amorphous HfO₂ surface bearing 6.7 OH groups per nm², reaction MoO2Cl2 → MoO2Cl* + Cl* at a full inhibitor layer of bis(dimethylamino)dimethylsilane (bound by SiMe2(NMe2)2 + H* → SiC4H12N* + C2H7N; 1.7 per nm²), less one molecule per cell,, surface cell area 1.19 nm² | rev-vdW-DF2//r²SCAN+rVV10 (remark: not checked against measurements; in the adsorbed product the ligand only bridges to the surface; one patch of a glass that a learned potential made) | reaction energy (from the separated reactants to the adsorbed products) -1.21 eV
non-crystalline Si₃N₄ with 4.3 surface NH₂ and 4.3 surface NH per square nanometer, reaction N-H* + Si(NCO)4 → N-Si(NCO)3* + HNCO, surface cell area 1.16 nm² | HSE06-D3(BJ)//r²SCAN+rVV10 (remark: not checked against measurements; its edge-sharing tetrahedra may be unusually reactive; one patch of a glass that a learned potential made; the slab has a lower form) | reaction energy (from the separated reactants to the adsorbed products) -1.55 eV | reaction energy (from the separated reactants to the separated products) -0.96 eV | desorption energy of the gaseous product 0.59 eV
bare Cu(111), reaction [C4H3S]* + Ru(tmm)(CO)3 → [C4H3S]Ru(tmm)(CO)2* + CO (Ru(tmm)(CO)3 = tricarbonyl(trimethylenemethane)ruthenium) at a full inhibitor layer of thiophene (bound by thiophene → C4H3S* + ½ H2; 4.7 per nm²), less one molecule per cell,, 1.48 nm² cell | r²SCAN+rVV10 (remark: not checked against measurements) | reaction energy (from the separated reactants to the adsorbed products) 0.82 eV
clean (0001) surface of ruthenium, reaction Ru(EtCp)2 → C14H17Ru* + H* (by C-H scission; Ru(EtCp)2 = bis(ethylcyclopentadienyl)ruthenium) at a full inhibitor layer of imidazole (bound by imidazole → C3H3N2* + ½ H2; 4.4 per nm²), surface cell area 1.57 nm² | optB88-vdW//r²SCAN+rVV10 (remark: not checked against measurements; the inhibitors move aside, over an unknown barrier) | reaction energy (from the separated reactants to the adsorbed products) 0.66 eV
amorphous WO3 with 4.1 OH per nm² (a model of tungsten's native oxide), carrying the product of O-H* + Ru(cymene)(chd) → O-Ru(chd)(cymene·H)*, reaction Ru(chd)(cymene·H)* + H2 → Ru(cymene·H)(H2)* + chd, surface cell area 1.46 nm² | rev-vdW-DF2//r²SCAN+rVV10 (remark: not checked against measurements; one patch of a glass that a learned potential made) | reaction energy (from the separated reactants to the separated products) 0.82 eV
clean (110) surface of tungsten, reaction [C5H4N]* + Mo(cht)(CO)3 → [C5H4N]Mo(cht)(CO)2* + CO (Mo(cht)(CO)3 = tricarbonyl(cycloheptatriene)molybdenum) at a full inhibitor layer of pyridine (bound by pyridine → C5H4N* + ½ H2; 4.7 per nm²), surface cell area 1.48 nm² | rev-vdW-DF2//r²SCAN+rVV10 (remark: not checked against measurements; a spectator ligand has slipped on or left its metal) | reaction energy (from the separated reactants to the adsorbed products) 1.89 eV | reaction energy (from the separated reactants to the separated products) 2.04 eV
Mo(110)-(2×1)-O (0.5 ML, threefold hollow sites), reaction Ru(EtCp)2 → Ru(EtCp)* + EtCp* (Ru(EtCp)2 = bis(ethylcyclopentadienyl)ruthenium), surface cell area 1.12 nm² | RPBE//r²SCAN+rVV10 (remark: not checked against measurements) | reaction energy (from the separated reactants to the adsorbed products, with the surface annealed) 2.35 eV
Cu2O(100) with 5.6 bridging OH per nm² (a model of copper's native oxide), carrying the product of O-H* + CoCp2 → O-Co(C5H5)* + CpH, reaction Co(C5H5)* + H2 → CoH(C5H5)* + H* (with that H on an atom that held the fragment), 1.43 nm² cell | r²SCAN+rVV10 (remark: not checked against measurements; the precursor's own reaction is doubtful) | reaction energy (from the separated reactants to the adsorbed products, with the surface annealed) -0.63 eV
NH₂/H-terminated Si(100)-(2×1) (one of each per dimer, all NH₂ on the same side of the dimer row), reaction N-H* + HfCp(NMe2)3 → N-Hf(C5H5)(NMe2)2* + HNMe2 (HfCp(NMe2)3 = (cyclopentadienyl)tris(dimethylamido)hafnium), surface cell area 1.18 nm² | rev-vdW-DF2//r²SCAN+rVV10 (remark: not checked against measurements) | reaction energy (from the separated reactants to the adsorbed products) -0.65 eV | reaction energy (from the separated reactants to the separated products) -0.57 eV | desorption energy of the gaseous product 0.08 eV
dried a-SiO₂ with strained, exposed Si sites and 1.4 free OH/nm², reaction O-H* + Hf(MeCp)2Me(OMe) → O-Hf(MeCp)2(OMe)* + CH4 (Hf(MeCp)2Me(OMe) = methoxo(methyl)bis(methylcyclopentadienyl)hafnium), surface cell area 1.45 nm² | rev-vdW-DF2//r²SCAN+rVV10 (remark: not checked against measurements; one patch of a glass that a learned potential made; the slab has a lower form) | reaction energy (from the separated reactants to the adsorbed products) -2.49 eV | reaction energy (from the separated reactants to the separated products) -2.39 eV | reaction energy (from the separated reactants to the separated products, with the surface annealed) -2.54 eV | desorption energy of the gaseous product 0.11 eV
(111) face of TiN with a complete NH adlayer in the bulk-continuation nitrogen sites, reaction N-H* + MoOCl4 → N-MoCl4(OH)*, surface cell area 0.93 nm² | RPBE//r²SCAN+rVV10 (remark: not checked against measurements) | reaction energy (from the separated reactants to the adsorbed products) 0.33 eV
amorphous MoO3 with 4.1 OH per nm² (a model of molybdenum's native oxide), reaction Hf(NMe2)4 → Hf(NMe2)3* + NMe2* (Hf(NMe2)4 = tetrakis(dimethylamido)hafnium) at a full inhibitor layer of butylphosphonic acid (bound by BuPO3H2 + OH* → PC4H10O3* + H2O; 3.4 per nm²), less one molecule per cell,, 1.46 nm² cell | r²SCAN+rVV10 (remark: not checked against measurements; a structure isn't fully relaxed; one patch of a glass that a learned potential made; other bonds change too; the reference layer relaxed to a lower form) | reaction energy (from the separated reactants to the adsorbed products) -2.57 eV
Si₀.₅Ge₀.₅(100)-(2×1) slab with one H adsorbed on each atom of the surface dimers, reaction PH2(tBu) → PH2* + tBu* (opening one of the surface's Si-Ge bonds; PH2(tBu) = (tert-butyl)phosphine), surface cell area 1.22 nm² | optB88-vdW//r²SCAN+rVV10 (remark: not checked against measurements; one random arrangement of the alloy) | reaction energy (from the separated reactants to the adsorbed products, with the surface annealed) -0.33 eV
θ-TaN(0001), with a full layer of NH in the places of the next N, reaction N-H* + MoO2Cl2 → N-MoOCl2(OH)*, surface cell area 0.89 nm² | r²SCAN+rVV10 (remark: not checked against measurements; a structure isn't fully relaxed; its electronic state is in doubt) | reaction energy (from the separated reactants to the adsorbed products, with the surface annealed) -1.59 eV
amorphous Al₂O₃ surface bearing 7.2 OH groups per nm², reaction O-H* + MoO2(acac)2 → O-MoO2(acac)* + Hacac (MoO2(acac)2 = bis(acetylacetonato)dioxomolybdenum) at a full inhibitor layer of aniline (bound by aniline + OH* → C6H6N* + H2O; 4.5 per nm²), less one molecule per cell,, surface cell area 1.11 nm² | r²SCAN+rVV10 (remark: not checked against measurements; one patch of a glass that a learned potential made; the slab has a lower form) | reaction energy (from the separated reactants to the adsorbed products) -0.34 eV | reaction energy (from the separated reactants to the separated products) 0.17 eV
hydroxylated h-La₂O₃(0001) with 10.0 OH nm⁻², reaction Hf(NMe2)4 → Hf(NMe2)3* + NMe2* (Hf(NMe2)4 = tetrakis(dimethylamido)hafnium), surface cell area 1.20 nm² | rev-vdW-DF2//r²SCAN+rVV10 (remark: not checked against measurements; the slab has a lower form; the surface has many forms, and lower ones may exist) | reaction energy (from the separated reactants to the adsorbed products) -1.12 eV
clean (0001) surface of cobalt, reaction Hf(MeCp)2Me2 → C14H19Hf* + H* (by C-H scission; Hf(MeCp)2Me2 = dimethylbis(methylcyclopentadienyl)hafnium), surface cell area 1.47 nm² | RPBE//r²SCAN+rVV10 (remark: not checked against measurements) | reaction energy (from the separated reactants to the adsorbed products, with the surface annealed) 1.59 eV
hydroxylated monoclinic ZrO2(-111), with 4.5 bridging OH per nm², carrying the product of O-H* + MoCp2H2 → O-MoH2(C5H5)* + CpH, reaction MoH2(C5H5)* + H2 → MoH3* + CpH, 1.33 nm² cell | HSE06-D3(BJ)//r²SCAN+rVV10 (remark: not checked against measurements; its electronic state is in doubt) | reaction energy (from the separated reactants to the separated products) 1.72 eV | desorption energy of the gaseous product 1.59 eV
amorphous Ta₂O₅ surface bearing 4.7 OH groups per nm², reaction Mo(MeCp)(CO)2(NO) → Mo(CO)2(NO)* + MeCp* (Mo(MeCp)(CO)2(NO) = dicarbonyl(methylcyclopentadienyl)(nitrosyl)molybdenum), surface cell area 1.27 nm² | rev-vdW-DF2//r²SCAN+rVV10 (remark: not checked against measurements; one patch of a glass that a learned potential made; the slab has a lower form) | reaction energy (from the separated reactants to the adsorbed products, with the surface annealed) -0.10 eV